DFT results

Mo6PtAl (Pm-3), Au substituting for Pt, 1 in 4 by r²SCAN -> substitution energy 1.26 eV
hexagonal Ru₃LaSi₂ (P6/mmm), Ba_La, site fraction 1/9 by LDA (remark: doubtful: it includes the strain energy of another functional's geometry) -> substitution energy 2.29 eV